Calculated properties

## BaPbZr2O6 in No. 123
GGA-PBEsol results
remark: doubtful
average electron effective mass: 0.91 m₀

## BaCa2Ti3O9 in No. 65, constrained to the BaSr2Ti3O9 lattice
GGA-PBE results
average electron effective mass: 0.58 m₀

## Cd3SSe2 in R3
PBE+D3(BJ) results
average electron effective mass: 0.08 m₀

## SnGeSiN4 in No. 6, ε_biax = +3% in the (100) plane
GGA-PBE results
average electron effective mass: 0.24 m₀